NiF4(H2O)2⁻ (aq), octahedral, doublet; B3LYP-D4/C-PCM with no outer waters; d(Ni–F) 1.832 Å; Ni–O_w bond distance 2.160 Å